DFT results

crystal	space group	functional	V_Br hopping barrier E_mig for the easiest percolating pathway [eV]
potassium tin bromide (KSn2Br5)	I4/mcm, tetragonal	r2SCAN+rVV10 (on a learned potential's structures, which DFT didn't relax again where its forces were small, with any size correction from that potential's own relaxations)	0.324